Calculated properties

formula	space group	system	method	remark	result
fluorine at the Σ9 (114)[1-10] symmetric tilt grain boundary in fcc iridium	-	substituting for Ir 2.5 Å from the boundary plane, one solute atom per 1.25 nm²	r2SCAN	this method missed its lab check	segregation energy from a substitutional site in bulk Ir (negative if bound) -1.30 eV
a free-standing (001) film of 6 cation layers cut from polar orthorhombic (Pca21) ZrO2	-	polar axis c, 1×2 cell, with 2 × (OH⁻ added on the positive face and H⁺ added on the negative face), doped with 1 Si for Zr per 53 Å² cell, dopants in the middle layers	r2SCAN on r2SCAN+rVV10 geometries	not checked against measurements	solution energy (taking up α-cristobalite and giving off monoclinic ZrO2) 1.203 eV per Si
electron-impact fragmentation of WO(NH2) gas into the cation W(NH2)⁺ and the atomic anion O⁻	-	-	ωB97M-V//ωB97X-D3(BJ)	not checked against measurements	thermochemical threshold energy at 0 K 12.69 eV
aqueous cleavage of the Ga-O bond of [Ga(OH)3-OSi(OH)3]⁻ (a cluster model of a silicate of Ga) by HF with H3O⁺	-	3 further explicit waters, etchant at 1 mol/L, its parts already together, a path on which the metal first binds the new group	LC-ωPBE-D3(BJ)/SMD//B3LYP-D4	this method missed its lab check; includes the metal's uptake of water; the metal may hold too few waters; forms with a further bridge, which can be much lower, were left out	Gibbs energy of the product complex relative to the separated reactants (25 °C) -43.4 kJ/mol
clean Ru(0001) surface	-	reaction [CH3O3S]* + Ru(tmm)(CO)3 → [CH3O3S]Ru(tmm)(CO)2* + CO (Ru(tmm)(CO)3 = tricarbonyl(trimethylenemethane)ruthenium) at a full inhibitor layer of methanesulfonic acid (bound by MeSO3H → CH3SO3* + ½ H2; 5.7 per nm²), less one molecule per cell,, 1.57 nm² cell, gas at 10 Pa	transition-state theory on r2SCAN+rVV10	not checked against measurements; with estimated vibrations	log10 of the net rate per site in s⁻¹, ignoring competing reactions (150 °C) -11.8; log10 of the net rate per site in s⁻¹, ignoring competing reactions (250 °C) -9.8; log10 of the net rate per site in s⁻¹, ignoring competing reactions (350 °C) -8.4
the reaction MoF6* + BH2* → MoF5* + BH2F* on Mo(110)	-	-	harmonic transition-state theory on RPBE//rev-vdW-DF2	an adsorbed state has a lower form, perhaps behind a barrier; the path may rise further; a lower minimum lies just before the saddle; only an estimate, as no saddle converged; further bonds break past the saddle	log10 of the forward rate constant in s⁻¹ (200 °C, per site at unit coverages) 13.0; log10 of the forward rate constant in s⁻¹ (300 °C, per site at unit coverages) 13.1; log10 of the forward rate constant in s⁻¹ (400 °C, per site at unit coverages) 13.0
amorphous mixed oxide of indium, gallium and zinc in the atomic proportions 1:1:4	-	O atom (bonded to 1 In and 3 Zn; 3.46 Å from the defect) at an O vacancy (charge 0; the missing O was bonded to 1 Ga and 2 Zn; nearest metals Zn at 1.5 Å, Ga at 1.6 Å, Zn at 1.8 Å, Zn at 3.4 Å and In at 3.6 Å)	r2SCAN	such values missed their lab check; a learned potential made the glass	quadrupole coupling C_Q of ¹⁷O 2.37 MHz; field-gradient asymmetry η 0.48
hydroxylated α-Al2O3(0001), with 15.3 bridging OH per nm²	-	Zn atom (bonded to 2 Cl, and to 2 O of the surface) of intact adsorbed ZnCl2, coverage 0.73 per nm²	r2SCAN ΔSCF on r2SCAN+rVV10 geometries	not checked against measurements	core-level Zn 2p3/2 binding-energy shift (relative to Zn bonded to 2 Cl in gaseous ZnCl2) -4.52 eV; initial-state part of the Zn 2p3/2 shift (relative to Zn bonded to 2 Cl in gaseous ZnCl2) -3.61 eV; final-state (screening) part of the Zn 2p3/2 shift (relative to Zn bonded to 2 Cl in gaseous ZnCl2) -0.91 eV
Si(111), with one H on each top Si atom	-	surface Si atom (bonded to H and 3 Si; 0.9 Å below the adsorbate-free surface's top heavy atom) beside reacted Cl2 (split into 2 × Cl (on Si)), coverage 0.87 per nm²	r2SCAN on r2SCAN+rVV10 geometries	other products may be lower	Bader charge of Si (ground state) 0.47 e; Bader charge of Si (with the core hole, counting its charge) -0.84 e
Zn_Sn point defect in unsupported puckered 2D SnS	-	-	rev-vdW-DF2	not checked against measurements	formation energy when neutral (from hcp Zn and α-Sn) 0.04 eV
Ce-doped tetragonal Hf0.25Zr0.75O2 (P42/nmc) with 6.25% of the cation sites substituted	-	stress-free, one quasi-random Zr23Hf7Ce2O64 cell	r2SCAN+rVV10	not checked against measurements	Hill bulk modulus 194 GPa; Hill shear modulus 74 GPa
gas-phase dissociative ionization e⁻ + GaMe2(NCO) → GaMe2 + NCO⁺ + 2 e⁻	-	-	r2SCAN-D4//ωB97X-D3(BJ)	not checked against measurements	thermochemical threshold energy at 0 K 16.28 eV
substrate-free ZrO2 film with a thickness of 8 cation layers, cut parallel to the (101) plane of the polar Pca21 crystal	-	polar axis c, bare	r2SCAN on r2SCAN+rVV10 geometries	not checked against measurements; it may have no barrier to the lower form; only metastable	vacuum level at the polarization's positive face minus that at its negative face -1.67 eV
half-reaction [VCl2(H2O)4]⁺(aq) + e⁻ → [VCl2(H2O)4](aq)	-	-	ωB97M-V/SMD//B3LYP-D4 with no outer waters and a literature proton hydration energy	this method missed its lab check; the method's mean absolute error on like measurements is 0.49 V	standard reduction potential vs SHE 0.33 V
surface reaction CCN_ads → CN_ads + C_ads at the Al-terminated (110) surface of Al3Ti	-	-	harmonic transition-state theory on r2SCAN+rVV10//rev-vdW-DF2	the same calculation in rev-vdW-DF2 missed its lab check on barriers; a much lower path may exist	log10 of the forward rate constant in s⁻¹ (200 °C) -9.3; log10 of the forward rate constant in s⁻¹ (300 °C) -5.4; log10 of the forward rate constant in s⁻¹ (400 °C) -2.6; log10 of the backward rate constant in s⁻¹ (300 °C, per site at unit coverages) 6.6
Cl/NiSi2(111) adlayer system with atomic Cl on the Si termination	-	1.15 nm² cell	rev-vdW-DF2	-	work function (0.9 per nm²) 4.95 eV; mean Bader charge per adsorbate (0.9 per nm²) -0.72 e; work function (3.5 per nm²) 5.50 eV; mean Bader charge per adsorbate (3.5 per nm²) -0.71 e; work function (5.2 per nm²) 5.64 eV; mean Bader charge per adsorbate (5.2 per nm²) -0.70 e
O vacancy with added H near the interface of orthorhombic Hf0.5Zr0.5O2(100) on amorphous SiO2	-	0.7 Å into the orthorhombic Hf0.5Zr0.5O2 from interface 1	HISS	one site in one model; shallow levels aren't counted; the passivant doesn't stay bonded at the defect; includes a wider rearrangement of the stack; its depth differs with its charge	stable charge with the Fermi level at the VBM of orthorhombic Hf0.5Zr0.5O2 3 e; stable charge with the Fermi level at the CBM of orthorhombic Hf0.5Zr0.5O2 0.00 e
gaseous tetrakis(ethylmethylamido)zirconium (Zr(NEtMe)4)	-	C atom (bonded to 2 H, N and C; one of 4 alike), isolated molecule	RPBE ΔSCF on r2SCAN+rVV10 geometries	its lab check passed, but lacked some of these elements	core-level C 1s binding energy (from the vacuum level, calibrated to one measured line) 290.70 eV; core-level C 1s binding-energy shift (relative to C bonded to 4 H in gaseous CH4) -0.14 eV
HfAl2O5 glass	-	reaction Al-O + H2O → Al-OH + H-O of one molecule with one Al-O bond, at one 1.77 Å bond picked as typical, with the attacked Al bonded to 4 O, and the leaving O to 2 Al and 1 Hf at angles of 113° and 142° to the bond	PBE0-D3(BJ) on r2SCAN+rVV10 geometries	a learned potential made the glass; the attacked bond doesn't fully break; a higher saddle may lie on the way	calculated gap of the cell at Γ (at the transition state) 6.60 eV
Al–I bond cleavage AlI* → Al* + I* on the Al/Ni-terminated (110) face of NiAl	-	-	RPBE//rev-vdW-DF2	-	activation barrier from the adsorbed reactant 0.96 eV; energy of the transition state relative to the gas-phase reactant -1.09 eV
monoclinic HfO2	P21/c	Ir on Hf's site, net spin 1 μB at charge 0 and 0 μB at charge -1	r2SCAN	the host also self-traps holes; such energies were too low in their lab check	vertical emission energy if radiative (hole capture at charge -1) 1.21 eV; vertical photoionization energy (hole release from charge 0) 2.85 eV
substrate-free ZrO2 film with a thickness of 6 cation layers, cut parallel to the (001) plane of the polar Pca21 crystal	-	polar axis c, 1×2 cell, with 2 × (OH⁻ added on the positive face and H⁺ added on the negative face), doped with 1 Ti for Zr per 53 Å² cell, dopants in the outermost cation layer at the polarization's negative face	LDA on r2SCAN+rVV10 geometries	the same calculation in r2SCAN+rVV10 missed its lab check	segregation energy from the film's middle (negative if favorable) -0.594 eV per Ti
polar orthorhombic Hf0.75Zr0.25O2 (space group 29) with cation-site La at 12.5% and compensating O vacancies on 3.12% of the O sublattice	-	stress-free, one quasi-random Hf21Zr7La4O62 cell, single domain, axis 1 the long one and 3 along the polarization as counted from fluorite	r2SCAN+rVV10	not checked against measurements	piezoelectric constant e31 -1.24 C/m²; piezoelectric constant e32 -1.34 C/m²; piezoelectric constant e15 0.06 C/m²; piezoelectric constant e24 0.49 C/m²
phosphosilicate glass (PSG) with P:Si = 1:8 (Si32P4O74 model)	-	reaction P=O + HF → P(F)-OH of one molecule with one P=O bond, at one 1.45 Å bond picked for a low transition state, with the attacked P bonded to 4 O, and the double bond's O to 1 P	rev-vdW-DF2 on r2SCAN+rVV10 geometries	the same calculation in r2SCAN+rVV10 missed its lab check on reaction energies; the glass is a bond-switching model	reaction energy (from the free gas and the empty glass, negative if favourable) -0.19 eV
second transition state in the aqueous oxidation of the Si-Si bond of Si(OH)2F-SiH3 (a cluster model of silicon) by peracetic acid	-	3 further explicit waters, etchant at 1 mol/L, multistep oxidation; at this point: Si-O forms, Si-Si breaks, O-O breaks and H transfer	ωB97M-V/SMD//B3LYP-D4	-	Si-Si Wiberg bond order (bond to the leaving group) 0.69; intrinsic atomic orbital charge on the central Si 1.64 e; intrinsic atomic orbital charge on the leaving Si 0.33 e
(Al, H) co-doped rutile TiO2 (1 Ti-site Al and 1 interstitial H in 8 f.u.)	-	lowest arrangement found, (110) film clamped to the lattice of MoO2, space group P1	r2SCAN+rVV10	not checked against measurements	effective coordination number of Ti 5.3; largest displacement of Ti from its ideal site 0.27 Å; largest displacement of O from its ideal site 0.19 Å; mean bond length of H 0.975 Å; shortest bond of H 0.975 Å; effective coordination number of H 1
amorphous gallium-zinc oxide (5:1 Ga:Zn)	-	H atom (neighbours Ga at 1.59 Å (which has 3 O), Ga at 1.90 Å (5 O); nearest O at 2.58 and 2.66 Å) at an O vacancy holding one H (charge 0; as H on metal; the missing O was bonded to 3 Ga; nearest metals Ga at 1.8 Å, Ga at 2.0 Å, Ga at 2.1 Å, Ga at 3.2 Å and Ga at 3.4 Å)	LAK on r2SCAN geometries	not checked against measurements; a learned potential made the glass; it may ionize in a larger cell; this form is never the stable one in HSE06	isotropic ¹H hyperfine coupling 39.4 MHz; principal ¹H hyperfine value (smallest in size) 29.7 MHz; principal ¹H hyperfine value (middle in size) 31.7 MHz; principal ¹H hyperfine value (largest in size) 56.6 MHz
Ge	Fd-3m, no. 227	Zn dopant on the Ge lattice site at the Shockley partial with 90° between its line and Burgers vector, Burgers vector 1/6⟨112⟩, line along ⟨110⟩, glide plane (111), core structure: glide set, with the double-period reconstruction, one defect per 16.1 Å of line	r2SCAN	-	distance from Zn to its nearest atom (at the core, charge -2) 2.42 Å; Löwdin charge of Zn (at the core, charge -2) 1.25 e; distance of its best site from the core's centre (charge -2) 4.2 Å; excess Voronoi volume of its best site in the clean core (charge -2) 7.2 %
Br loss from adsorbed MoO2Br2 to give MoO2Br* and Br* on β-Mo2N(001) with Mo/N termination	-	-	rev-vdW-DF2	it probably has a faster way to split	Mo-Br distance in the transition state (breaking bond) 3.31 Å; magnitude of the transition state's imaginary frequency (rigid slab) 49 cm-1; net Bader charge on the adsorbate in the transition state -1.55 e; zero-point correction to the forward barrier -0.01 eV
gaseous Mo(OAc)2⁻	-	sextet, anion of: bis(acetato)molybdenum	r2SCAN-D4//ωB97X-D3(BJ)	the doublet is spin-contaminated, so the true gap may differ much; a ground state's spin is unsure	electronic energy of the doublet relative to the sextet 0.56 eV
surface reaction SiIN(C(CH3)(NCH(CH3)2))(CH(CH3)2)(ads) → SiN(C(CH3)(NCH(CH3)2))(CH(CH3)2)(ads) + I(ads) on CoSi(100) with Co/Si termination	-	-	optB88-vdW//rev-vdW-DF2	not checked against measurements	reaction energy (each species adsorbed separately) 0.13 eV
GaBr3 adsorbed on bare Cu(111)	-	coverage 1.14 per nm², intact	r2SCAN+rVV10	at best metastable, as a reacted form is lower in r2SCAN+rVV10	net Bader charge on the adsorbate -0.50 e; work function change on adsorption 0.25 eV